Simulation summary

Task: estimate the r²SCAN with half a core hole result for an O atom (neighbours Ga at 1.85 Å (which has 4 O), Ga at 1.86 Å (4 O), Ga at 1.88 Å (4 O)) in Ga2O3 in the amorphous state (quenched structure 2, no defects, broadening of 1 eV, energy axis shifted so the ZnO peak matches experiment) (remark: such values missed their lab check; a learned potential made the glass).
Answer: onset energy of the oxygen K-edge NEXAFS spectrum at the 0.25 Mb level 533.31 eV, E_centroid (O K-edge XAS, 528–548 eV) 539.62 eV, O K-edge NEXAFS peak position (1st of 3) 535.7 eV, position of the 2nd of 3 oxygen K-edge absorption peaks 537.9 eV and O K-edge absorption peak energy (3rd of 3 peaks) 541.0 eV

Q: What does rev-vdW-DF2//r²SCAN+rVV10 give for H2S on the bare GaSb(110) surface (0.63 intact molecules per nm²) (remark: the same calculation in r2SCAN+rVV10 missed its lab check)?
A: The energy of adsorption, negative when adsorption is favorable is -0.67 eV.

Task: estimate the PBEsol on r²SCAN+rVV10 geometries result for a Wulff-shaped particle of tetragonal (P42/nmc) ZrO2 (bare, from bulk and surface energies alone) (remark: the same calculation in r2SCAN+rVV10 missed its lab check; rough under about 2 nm).
Answer: equivalent sphere diameter below which it is more stable than the monoclinic (P21/c) phase (at that phase's density) 0.63 nm

Q: What does RPBE//rev-vdW-DF2 give for the reaction Al(Me-amd)(C2H5)2* → Al(C2H5)2* + Me-amd* on Al/Rh-terminated RhAl(110) (Me-amd: N,N'-dimethylacetamidinate) (remark: only an estimate, as no saddle converged)?
A: The transition-state energy referenced to the vapour-phase reactant is 0.49 eV.

Task: estimate the r²SCAN+rVV10//rev-vdW-DF2 result for CO adsorbed on Ru(0001) with an O precoverage of 13.8 nm⁻² (in-plane cell area 1.02 nm²) (remark: the same calculation in rev-vdW-DF2 missed its lab check on clean surfaces).
Answer: Ead (negative = bound) -1.01 eV and change in adsorption energy relative to the clean surface (positive = weaker binding) 1.21 eV

Task: estimate the ωB97X-D3(BJ) result for gaseous NMe2⁺ (triplet, cation of: dimethylaminyl radical) (remark: a ground state's spin is unsure; the ion is taken intact, though it has a lower isomer).
Answer: vibrational zero-point energy 2.068 eV

Q: What does DD-PBE0 on HSE06 geometries give for a Si vacancy next to a Cl-for-C substitution in 4H-SiC (4H polytype, charge 0, spin 1/2, on the hexagonal site of C and the quasi-cubic site of Si, about C1 symmetry, nucleus: C with 4 Si at 1.87 to 1.90 Å, 2.93 Å from the atom with the most spin)?
A: The A_iso(¹³C) is 13.3 MHz, the dipolar ¹³C hyperfine coupling constant T (A∥ = a_iso + 2T) is 3.09 MHz and the Voronoi atomic spin population ρ is 0.028 electrons.

Q: What does LAK on r²SCAN geometries give for an In atom (bonded to 5 O; 3.19 Å from the defect) at interstitial H (charge -1; as H on metal; nearest metals In at 1.9 Å, In at 2.0 Å, In at 2.9 Å, In at 3.0 Å and In at 3.2 Å) in In2O3 in the amorphous state (remark: such values missed their lab check, which had only other elements; a learned potential made the glass; usually not the lowest form at this charge; the sign means little, as η is near 1)?
A: The C_Q (e²qQ/h) of ¹¹⁵In is -155 MHz.

Task: estimate the r²SCAN result for charge-compensated Fe-doped tetragonal Hf0.5Zr0.5O2 (P42/nmc) with Fe on 6.25% of cation sites and vacancies on 1.56% of O sites (fully relaxed, single Hf15Zr15Fe2O63 SQS) (remark: the same calculation in r2SCAN+rVV10 missed its lab check).
Answer: energy relative to the polar orthorhombic Pca2_1 phase 30.3 meV per formula unit

Task: estimate the transition-state theory on r²SCAN+rVV10 (no better than guessing on published processes) result for the initial uptake of (1-ethyl-1,4-cyclohexadiene)(ethylbenzene)ruthenium after the inhibitor acetic acid (100 Pa; a full layer wherever it stays) on clean Ru(0001) vs. SiOCH modelled as methylated a-SiO2 with 2.8 Si-CH3/nm² and 1.4 OH/nm² (10 Pa precursor partial pressure) (remark: this method missed its lab check on sticking probabilities; first steps on ideal surfaces, not a film's selectivity; one patch of a glass that a learned potential made; the limits are for a further step that takes 1 s or no time; the slab may have a lower form; this approach missed its lab check on selectivity; uptake on Ru(0001) is rough; uptake on SiOCH may be too low).
Answer: lower limit of log10 of the uptake-rate ratio Ru(0001)/SiOCH at 150 °C -17.6, lower limit of log10 of the uptake-rate ratio Ru(0001)/SiOCH at 250 °C -13.8, lower limit of log10 of the uptake-rate ratio Ru(0001)/SiOCH at 350 °C -11.2, log10(uptake rate on Ru(0001) / uptake rate on SiOCH) at 150 °C, upper limit -14.9, log10(uptake rate on Ru(0001) / uptake rate on SiOCH) at 250 °C, upper limit -9.0 and log10(uptake rate on Ru(0001) / uptake rate on SiOCH) at 350 °C, upper limit -5.0

Q: What does transition-state theory on optB88-vdW//r²SCAN+rVV10 give for MoCl5 adsorbed on bare a-HfO2 (A = 1.19 nm² per cell) (remark: not checked against measurements; one patch of a glass that a learned potential made)?
A: The Arrhenius desorption activation energy of the intact molecule at 250 °C is 2.93 eV, the log10(k_des/s⁻¹) for molecular desorption at 150 °C is -16.4, the log10(k_des/s⁻¹) for molecular desorption at 250 °C is -9.7, the log10(k_des/s⁻¹) for molecular desorption at 350 °C is -5.2 and the log10(k_des/s⁻¹) for molecular desorption at 450 °C is -1.9.

Task: estimate the r²SCAN + transition-state theory with a kT/h prefactor result for a threefold-coordinated Si with a dangling bond and three Si neighbours near the interface of SiO2 with Si0.75Ge0.25(001) pseudomorphically strained to Si (0.8 Å into the Si0.75Ge0.25 from interface 2, total charge +1, reaction: Si-H + H on an anion → bare Si + H2) (remark: one path at one site in one model; the H2 is bound to the site; the same calculation in HSE06 missed its lab check).
Answer: base-10 logarithm of the reverse rate constant (s⁻¹) including zero-point energy at 125 °C 10.0 and base-10 logarithm of the reverse rate constant (s⁻¹) including zero-point energy at 400 °C 11.4

Q: What does r²SCAN give for an O atom (of a hydroxyl; neighbours Ga at 2.10 Å (which has 5 O), Ga at 2.10 Å (3 O), Ga at 2.13 Å (5 O); H at 1.010 Å; 1.01 Å from the defect) at interstitial H (charge -1; as a hydroxyl; nearest metals Ga at 2.4 Å, Ga at 2.4 Å, Ga at 2.5 Å, Ga at 2.5 Å and Ga at 2.6 Å) in a-Ga-Zn-O (cation ratio Ga:Zn = 2:1) (remark: not checked against measurements; a learned potential made the glass; metals trap two of the electrons, and in HSE06 such forms are almost never as stable as charge +1; without the cell's charged background, about 0.2 eV higher per unit of positive charge; with the core hole its sign may differ)?
A: The ΔEB(O 1s, initial state) with respect to the pristine-film O average is 1.25 eV and the initial-state O 1s core-level binding energy shift relative to the same atom in the defect-free structure is 0.98 eV.

Task: estimate the HISS result for an O vacancy near the interface of amorphous SiO2 on amorphous InGaZnO4 (model 2) (1.8 Å into the amorphous SiO2 from interface 1, total charge 0, reaction: Si-Si + HF → Si-F + H-Si) (remark: one path at one site in one model; may include a change elsewhere in the stack; the reactants have a lower arrangement; not checked against measurements).
Answer: energy of the reaction-path starting point relative to the neutral site and HF at infinite separation -0.18 eV

Task: estimate the r²SCAN+rVV10 result for the reaction Si2H6(g) → SiH3* + SiH3* (dissociative adsorption) at the two atoms of one dimer (bare Si and bare Si) on otherwise chlorine-covered silicon (001)-(2×1) surface (A = 2.36 nm² per surface cell).
Answer: d(Si–Si) in the product, shorter of two new bonds 2.36 Å and Si–Si interatomic distance in the product geometry, longer of the two new bonds 2.36 Å

Q: What does RPBE//rev-vdW-DF2 give for the reaction Ni(acac)2* → Ni(CH3C(O)CC(CH3)O)(acac)* + H* on Al/Ni-terminated NiAl(110) precovered with 21.9 Ni per nm² (1.64 nm² cell, acac: acetylacetonate) (remark: the program warned about an electronic state; the surface itself rearranges; may include the slab's own magnetism)?
A: The activation barrier relative to the adsorbed reactant is 1.65 eV.